| formula | symmetry | functional | bulk modulus [GPa] |
|---|---|---|---|
| orthorhombic HfIrPtAu | Pmmm | PBEsol | 247 |
| SrRu2SiP | I4mm | PET-OMat-S (machine-learned potential) | 79 |